Task: estimate the r2SCAN result for C-doped GaAlAs₂ (P-4m2, 3.12% of Ga sites substituted, 3.4×10²⁰ cm⁻³) (ordered alloy phase, periodic dopants in the neutral charge state, undoped r2SCAN lattice vectors, spin-orbit effects omitted) (remark: not checked against measurements).
Answer: dopant-induced VB edge shift (host-core reference) -0.004 eV, fraction of spectral weight preserved at the valence band edge 98 %, fraction of the valence band edge state on carbon 0.2 %, shift of the conduction band minimum on doping, referenced to the host atomic cores 0.026 eV, spectral weight P_Km(k) of the conduction band edge state 78 % and projection of the CBM state onto C 1.0 %

Q: What does TASK on r²SCAN geometries give for Fd-3m Ge_(1−x)Be_x with x = 1.56% (6.8×10²⁰ substitutional Be atoms per cm³) (neutral dopants on a regular lattice, r2SCAN cell of the dopant-free crystal, SOC off, L valley used for the CBM) (remark: not checked against measurements)?
A: The dopant-induced VB edge shift (host-core reference) is 0.150 eV, the fraction of spectral weight preserved at the valence band edge is 97 %, the fraction of the valence band edge state on beryllium is 1.6 %, the shift of the conduction band minimum on doping, referenced to the host atomic cores is 0.102 eV, the spectral weight P_Km(k) of the conduction band edge state is 97 % and the projection of the CBM state onto Be is 0.5 %.